Calculations on CH3CHOH adsorbed on Mo(110) already carrying 5.3 I adatoms per square nanometre (A = 1.12 nm²) with rev-vdW-DF2 (remark: the layer rearranges into a higher form than its reference, and a lower one may exist) yield a d(O–H) in the adsorbate of 0.98 Å.